{"formula": "Ir5Ta4Zn", "sg": "P4/mmm", "case": "(110) facet, 8.1 Å thin film", "xc": "GGA-PBEsol", "surface formation energy [J/m^2]": 2.98}
{"formula": "AlMg2Pt", "sg": "P6_3/mmc", "case": "(11-20) facet, 10.9 Å thin film", "xc": "PET-OMAD-S (machine-learned potential)", "surface formation energy [J/m^2]": 1.24}